First-principles data

Formula	Symmetry	Functional	Remark	Energy relative to the composition-weighted average of MgCdZn$_2$S$_4$ and MgCdZn$_2$Se$_4$ in their R3m forms [meV per atom]
ordered Mg$_{0.25}$Cd$_{0.25}$Zn$_{0.5}$Se$_{0.25}$S$_{0.75}$	Cm	SOGGA	doubtful: it includes the strain energy of another functional's geometry	20.15